According to WC, CuS4V2 in #44 (at 10 GPa) has a density of states within about 0.2 eV of the Fermi energy of 0.595 states/eV per atom.
According to HSE06, CHf2N2Ti in #107 has a density of states within about 0.2 eV of the Fermi energy of 0.251 states/eV per atom.